Simulation summary

crystal	symmetry	theory	remark	enthalpy of mixing ΔH_mix from the Pnma end members LaPS and LaPSe [meV/atom]
ordered LaPSe₀.₅S₀.₅	Pnma	DFT-HSE06	-	18.87
ordered LaPSe₀.₂₅S₀.₇₅	Pmn2₁	optB88-vdW	doubtful: it includes the strain energy of another functional's geometry	3.936